Computed values

compound  system  theory  remark  result
α-Al₂O₃(11̄02) after hydroxylation, with 4.1 OH/nm² in terminal and 4.1 OH/nm² in bridging positions  surface Al atom (bonded to 5 O, and to O of the adsorbate; 1.6 Å below the adsorbate-free surface's top heavy atom) beside intact adsorbed EtOH, surface concentration Γ = 0.82 nm⁻²  PBEsol ΔSCF on r2SCAN+rVV10 geometries  its calibration, in a metal, may not carry over  Al 2p3/2 core-level binding energy (CLBE, from the surface's pre-adsorption vacuum level, aligned to one measured peak) 78.93 eV
adsorbate-free Al (111) facet  surface Al atom (bonded to 9 Al, and to Si of the adsorbate; 0.2 Å above the adsorbate-free surface's top heavy atom) beside reacted SiHCl3 (split into Cl2HSi (on Al) and Cl (on Al)), surface concentration Γ = 0.91 nm⁻²  r2SCAN ΔSCF on r2SCAN+rVV10 geometries  its lab check passed, but had no case like this; other products may be lower  Al 2p3/2 binding energy (referenced to the Fermi level, calibrated to one measured line) 72.54 eV; ΔEB(Al 2p3/2) relative to the substrate line -0.11 eV; Al 2p3/2 initial-state shift vs. the substrate line -0.14 eV; ΔBE_final(Al 2p3/2) vs. substrate peak 0.03 eV
bare AlN(10-10)  surface Al atom (bonded to 3 N, and to F of the adsorbate; 0.1 Å above the adsorbate-free surface's top heavy atom; one of 2 alike) beside reacted BF3 (split into BF2 (on Al and N) and F (on Al)), coverage 1.08 per nm²  PBEsol ΔSCF on r2SCAN+rVV10 geometries  its lab check passed, but had no case like this; its calibration, in a metal, may not carry over; other products may be lower  Al 2p3/2 core-level binding energy (CLBE, from the surface's pre-adsorption vacuum level, aligned to one measured peak) 78.35 eV